First-principles data

Cs2AgYCl6 (Fm-3m) | r2SCAN+rVV10 | nearest neighbours (Y–Cl) 2.62 Å | nearest neighbours (Ag–Cl) 2.70 Å | nearest neighbours (Cs–Cl) 3.76 Å